Computed values

With PW91+SOC, we obtain for A7 antimony (0001) (14.7 Å thin film) (remark: doubtful) a mean density of states in a window of roughly ±0.2 eV centred on E$_{F}$ of 0.126 states/eV per atom.
Calculations on hexagonal close-packed titanium (0001) (4.6 Å thin film) with PBEsol yield a mean density of states in a window of roughly ±0.2 eV centred on E$_{F}$ of 1.954 states/eV per atom.